Simulation summary

formula & space group & method & result \\
\hline
trigonal Cd1 K1 Li1 S2 & P3m1 & r2SCAN & in-plane (ab) electron effective mass 0.23 m0; electron effective mass along [001] 0.36 m0 \\
monoclinic Ag2 Sc1 Se6 Sn3 & C2/m & r2SCAN & ε2^inter(3 eV) 18; ε2^inter(5 eV) 8.7 \\
tetragonal Ca1 Ga2 Pd1 Pt1 & P4/nmm & r2SCAN & width of the photon-energy range with hyperbolic dispersion 0.00 eV; average interband ε₂ between 800 and 2500 nm 51 \\
Ta3WMn2 & P4/mmm & r2SCAN & average volume per atom 15.1 Å^3/atom \\
hexagonal Ba1 Ce1 N2 & P6_3/mmc & r2SCAN & electric field gradient (EFG) Vzz at barium nuclei -28.3 ×10²¹ V/m²; EFG asymmetry parameter η at the Ba site 0.00; magnitude of the Ba quadrupole coupling constant 162 MHz; highest ν_NQR(Ba) 80.8 MHz; electric field gradient (EFG) Vzz at cerium nuclei 19.3 ×10²¹ V/m²; EFG asymmetry parameter η at the Ce site 0.00 \\
hexagonal Co6 Ge4 Sc1 & P-6m2 & r2SCAN & max. atomic-sphere spin moment ms 0.96 μ_B \\
orthorhombic Hf1 Sc1 Sn4 & Amm2 & r2SCAN & average interband ε₂ between 800 and 2500 nm 45 \\
Cu4MnSi2S7 & C2 & r²SCAN shifted to the HSE06 gap & calculated E_onset − Eg 0.03 eV; lowest photon energy with direct absorption coefficient α_dir ≥ 10 μm⁻¹ 3.35 eV; direct-transition absorption coefficient α(589 nm) 0.00 per μm; theoretical maximum power conversion efficiency of a 0.5 μm thick solar cell from direct absorption 7.9 % \\